First-principles data

formula  space group  system  functional  volume [Å3/atom]
HfV₆P₄  P6̄m2  -  r²SCAN  13.4
SbPS  P4/nmm  -  SCAN+rVV10  19.9
TaPd₇  I4/mmm  +1.5% biaxial strain in the (110) plane  EAM (force field)  15.4
Te₂Se  R3m  at 0.5 GPa  r²SCAN+D3(BJ)  30.3
PbTi₂SnO₆  Fm3̄m  at 8 GPa  SevenNet-l3i5 (machine-learned potential)  11.9
CdSnS  P3m1  -  CHGNet 0.3.0 (machine-learned potential)  24.4
Ag₂HgSnS₃Se  Cm  -  PBEsol  24.7
Pb3Cd2Se5  R-3m  -  SevenNet-0 (machine-learned potential)  27.4